Simulation summary

formula	space group	system	theory	remark	result
Ga₄AlSb₅	R3m, no. 160	Mn_Ga, site 3a at 0 0 0.2, in the growth that favours it most	r2SCAN+rVV10 with HSE06 band edges	-	formation energy for EF in the middle of the band gap 0.65 eV
Bi₃InTe₆	R3m, no. 160	hole transport	r2SCAN + SOC	The undoped crystal's own electrons and holes change the coefficient by 10 μV/K or more up to 10¹⁹ per cm³ at 300 K, up to 10²⁰ at 600 K and up to 10²⁰ at 900 K, and the second set's often at heavier doping and lower temperature too. Those values, of which some even have their sign reversed, hang on the gap, and on giving electrons and holes the same relaxation time. r2SCAN usually makes a gap too narrow. HSE06 gives these bands a gap of 0.03 eV	Seebeck coefficient at 300 K and a carrier concentration of 1e+21 cm⁻³ 45 uV/K